DFT results

RPBE run on tetragonal SrSnNb₂O₆ (space group P4/mmm) finished: electronic density of states near the Fermi level (within about 0.2 eV) = 0.303 states/eV per atom